We ran DD-r2SCAN on substitutional N on the O site in baddeleyite-type hafnium oxide (on the O site with 4 Hf neighbours at a mean 2.20 Å, net spin 1 μB at charge 0 and 0 μB at charge -1, in a metastable form at charge 0) (remark: one charge is never the lowest (negative U); the host also self-traps holes; such values missed their lab check) and found that its Eem^vert (h⁺ capture, initial q = -1) is 0.80 eV and its vertical absorption energy for exciting a valence band electron to the defect at charge 0 is 3.34 eV.
When P on O's site in MgO (Fm-3m) (net spin 2 μB at charge +1 and 1 μB at charge 0) is calculated with HSE06 (remark: such energies were too low in their lab check), the vertical optical emission energy, conduction band to defect, charge +1 before capture is 3.30 eV, the E_opt (vertical), electron photoionization to the conduction band from charge 0 is 5.41 eV, the Eem^vert (h⁺ capture, initial q = 0) is 1.13 eV and the vertical absorption energy for exciting a valence band electron to the defect at charge +1 is 3.24 eV.
We ran HISS on Mo on a lattice site in silicon (net spin 2 μB at charge 0 and 1 μB at charge -1) (remark: one charge would lose its carrier to a band; such values missed their lab check) and found that its Eem^vert (h⁺ capture, initial q = -1) is 1.38 eV.
When a vacant O site in hexagonal lanthanum oxide (P3̄m1, No. 164) (on the O site with 4 La neighbours at a mean 2.39 Å, net spin 0 μB at charge +2 and 1 μB at charge +1, in a metastable form at charge +1) is calculated with DD-r2SCAN (remark: the host also self-traps holes; such values missed their lab check), the Eem^vert (h⁺ capture, initial q = +1) is 3.07 eV and the vertical absorption energy for exciting a valence band electron to the defect at charge +2 is 5.34 eV.